Computed values

According to ωB97M-V//PBE0-D3(BJ), the gas-phase reaction Rh(allyl)(cod) → Rh(allyl) + cod (cod: 1,5-cyclooctadiene) (remark: not checked against measurements) has a reaction enthalpy for bond cleavage at 298 K of 275.9 kJ/mol, a G(products) − G(reactants) at 298 K and 1 bar of 217 kJ/mol, a G(products) − G(reactants) at 500 K and 1 bar of 176 kJ/mol and a G(products) − G(reactants) at 700 K and 1 bar of 137 kJ/mol.
According to r2SCAN-D4//PBE0-D3(BJ), the gas-phase reaction Co(MeCp)(CO)2 → Co(MeCp)(CO) + CO (remark: this method missed its lab check) has a reaction enthalpy for bond cleavage at 298 K of 195.8 kJ/mol.